DFT results

We ran r2SCAN+D3(BJ) on trigonal OS5Ti3 in P31m (remark: doubtful: the cell and its end members may not have kept one structure) and found that its mixing enthalpy with respect to P-3m1 TiS2 and P-3m1 TiO2 is 22.68 meV per atom.